Computed values

[DFT (r2SCAN)] LuMnCo4 (Cmmm): formation energy from the elements = -0.1 eV/atom
[hybrid DFT (HSE06)] NaAgI2 (Cmmm): calculated VBM–CBM gap = 2.3 eV